Simulation summary

Crystal & Case & Theory & Remark & Adsorption energy before reaction (negative if bound) [eV] & Reaction energy (from the separated reactants to the product) [eV] \\
\hline
dehydroxylated α-quartz SiO2(0001) with siloxane bridges & etch step (*O)4Si + HCl(g) → (*O)3SiCl + *OH (HCl breaking the Si-O back bond), 1.44 nm² cell & RPBE//r2SCAN+rVV10 & not checked against measurements & 0.04 & -0.32 \\